According to r2SCAN+rVV10, rhombohedral Bi₄Se₃(0001) on TiO₂(101) [I4₁/amd] (remark: this method failed a lab check: work of separation) has a work of separation W_sep of 0.315 J m-2.
According to r2SCAN+rVV10 with HSE06 band edges, the cubic CaSe(100)/cubic Ge(100) heterointerface has a hole barrier from CaSe into Ge of -1.80 eV and an electron barrier from Ge into CaSe of 0.377 eV.
According to r2SCAN+rVV10 with HSE06 band edges, the cubic CaSe(100)/hexagonal BeO(101̄0) heterointerface has a hole barrier from CaSe into BeO of 2.92 eV and an electron barrier from BeO into CaSe of -3.83 eV.
At the r2SCAN+rVV10 level, fcc Pt(111) on enargite-type Cu₃PSe₄(010) shows a shortest interatomic distance across the interface of 2.41 angstrom and a potential step due to the interface dipole of 1.04 eV.
According to r²SCAN, Cu₂Mg₇S₈ [P3̄m1] has a heat of formation of -1.38 eV/atom.
At the r2SCAN with hybrid band edges level, the a-Si₀.₆Nd₀.₄O₁.₈/4H-SiC insulator-semiconductor interface (remark: a learned potential made the glass; 4f levels left out) shows a hole tunneling barrier of 2.14 eV.
At the r²SCAN level, LaYScAlO₆ [P1̄] shows a shear modulus of 98 GPa and a Young's modulus of 251 GPa.
According to r2SCAN+rVV10, W2Mo2Re [I4/mmm] (partner: MgO(001)) has a work of adhesion to the MgO(001) surface from r2SCAN with the rVV10 van der Waals correction of 2.86 J m-2.
According to r2SCAN+rVV10, half-Heusler ZrCoBi(110) on half-Heusler TaRuSb(110) has a work of separation W_sep of 4.10 J m-2, a shortest interatomic distance across the interface of 2.55 angstrom and a potential step due to the interface dipole of -0.673 eV.
At the r2SCAN+rVV10 level, hexagonal Mg(0001) on tetragonal WSi₂(001) shows a work of separation W_sep of 2.21 J m-2, a shortest interatomic distance across the interface of 2.59 angstrom and an interfacial contact potential of -0.780 eV.
According to r²SCAN, delafossite copper aluminum oxide [R3̄m] (face: (0 0 1)) has an E_surf of the energetically most favourable (001) termination of 2.25 J m-2 and a WF of the (001) termination with the lowest surface energy of 6.82 eV.
At the r2SCAN+rVV10 with HSE06 band edges level, a MoSe₂/MoSSe heterobilayer shows an electron barrier from MoSSe into MoSe₂ of -0.176 eV.
According to r2SCAN+rVV10 with HSE06 band edges, the fcc Au(100)/tetragonal MnO₂(100) interface (remark: this method failed a lab check: a barrier's change between two metals on one substrate) has an n-type SBH of 0.353 eV and a p-type SBH of 1.42 eV.
At the r2SCAN+rVV10 with HSE06 band edges level, the cubic LaSb(100)/cubic BaSnO₃(100) interface (remark: this method failed a lab check: a barrier's change between two metals on one substrate) shows an n-type SBH of -0.241 eV and a p-type SBH of 2.83 eV.
At the r2SCAN+rVV10 level, rhombohedral Bi₃Se₄(0001) on cubic BaF₂(111), lattice match 2 shows a shortest interatomic distance across the interface of 3.06 angstrom and a potential step due to the interface dipole of -0.0176 eV.
At the r2SCAN+rVV10 level, Pm-3m RuAl(100) on F-43m ZnSe(110) (remark: this method failed a lab check: work of separation) shows a work of separation W_sep of 2.64 J m-2.